gas-phase reaction [InH2Cl]2 → 2 InH2Cl / CCSD(T)//PBE0-D3(BJ) (remark: not checked against measurements) / dissociation enthalpy at 298 K 132.0 kJ/mol
the gas-phase reaction Mo2O2F8 → 2 MoOF4 / CCSD(T)//PBE0-D3(BJ) (remark: not checked against measurements) / dissociation enthalpy at 298 K 69.1 kJ/mol
gas-phase reaction [MgI2]2 → 2 MgI2 / ωB97M-V//PBE0-D3(BJ) (remark: not checked against measurements) / dissociation enthalpy at 298 K 137.5 kJ/mol / Gibbs energy of reaction at 298 K and 1 bar 95 kJ/mol / Gibbs energy of reaction at 500 K and 1 bar 63 kJ/mol / Gibbs energy of reaction at 700 K and 1 bar 32 kJ/mol
gas-phase reaction [Al(OtBu)3]2 → 2 Al(OtBu)3 / r2SCAN-D4//PBE0-D3(BJ) (remark: not checked against measurements) / dissociation enthalpy at 298 K 278.2 kJ/mol